First-principles data

formula	symmetry	system	functional	remark	highest-frequency Γ mode without LO–TO splitting [cm-1]	experimental value
Al6P2As3Sb	Cm	+1.6% uniaxial strain along [001]	DFT-r2SCAN	without LO-TO splitting	400	-
BaHfLu2	P-6m2	-	PET-MAD-S 1.6 (machine-learned potential)	without LO-TO splitting	124	-
rutile O2Ti	P4_2/mnm	+4.5% axial strain in the [110] direction	DFT-PBEsol	without LO-TO splitting	762	unstrained O2Ti (rutile, P42/mnm): highest zone-centre phonon = 826 cm⁻¹ (Raman-active B2g mode)
C2MoSi	P-4m2	-	PET-OMat-S (machine-learned potential)	without LO-TO splitting	684	-
GeS4Si	I-4	-	MACE-MPA-0 (machine-learned potential)	without LO-TO splitting	450	-
Ag3CuSn4	P-3m1	-	DFT-PBEsol	without LO-TO splitting	227	-
AsKO4Tl2	I-42m	-	DFT (LDA)	without LO-TO splitting	735	-
As2In6P3Sb	P3m1	-	MACE-MPA-0+D3(BJ) (machine-learned potential)	without LO-TO splitting	320	-
O4TiV	I-4m2	-	CHGNet 0.3.0 (machine-learned potential)	without LO-TO splitting	471	-
BiSb	R3m	+4.5% equibiaxial strain in (11-20), other strain components zero	DFT-PBEsol	without LO-TO splitting	121	-
AgBiP2Se6	-	sheet	revPBE+D3(BJ)	without LO-TO splitting	444	-
Bi2Te3	-	sheet, strained +2% along both in-plane axes	SevenNet-l3i5 (machine-learned potential)	without LO-TO splitting	135	-